Computed values

cubic AlFeV$_{6}$ (space group Pm$\bar{3}$) / r²SCAN / V atomic magnetic moment μ(V): 0.29 Bohr magnetons / Fe atomic magnetic moment μ(Fe): -1.81 Bohr magnetons
NaCuMnTe2 (space group P3m1) / r²SCAN+rVV10 / electron effective mass m*: 2.00 mₑ
monoclinic C$_{22}$H$_{17}$P (space group P2$_{1}$) / r²SCAN+rVV10 / calculated E$_{g}$^dir: 2.02 eV
orthorhombic VAgRb$_{2}$S$_{4}$ (space group Fddd) / r²SCAN+rVV10 / a-axis hole effective mass: 0.78 mₑ / b-axis hole effective mass: 2.0 mₑ / hole effective mass along the c axis: 5.0 mₑ